DFT results

## As2SSe2 (space group No. 12), Se-site Sb (SbSe) (3-fold site), 1 in every 12 substituted
r²SCAN+D3(BJ) results
lattice constant a: 13.82 Å
length of lattice vector b: 3.664 Å
c-axis lattice parameter: 9.461 Å
mean dopant–neighbour distance over the 3 closest atoms: 2.726 Å
change in average atomic volume: 0.690 %